Simulation summary

According to r²SCAN, TiNb₄B₆ (Cmmm, No. 65) has a L* value of 76, a CIELAB a* of 2, a CIELAB b* of 3 and a C* value in CIELAB color space of 3.
At the r2SCAN+rVV10 level, MnH₂Te₂ (C2/m, No. 12) shows an interband contribution to ε2 at 3 eV of 9.3 and an interband contribution to ε2 at 5 eV of 5.4.
At the r²SCAN level, BiIr2O6 (P-31m) shows a hole effective mass in the ab plane of 3.0 m_0 and an effective mass of holes in the c direction of 0.23 m_0.
According to r2SCAN+rVV10, La6Sb5S (C2/m) has a modulus of elasticity in shear of 35.0 GPa, an elastic modulus (E) of 88.0 GPa, a Poisson ratio of 0.26, a density of 6.14 g cm⁻³, a hydrostatic bulk modulus of 60.5 GPa and a universal anisotropy index A^U of 1.4.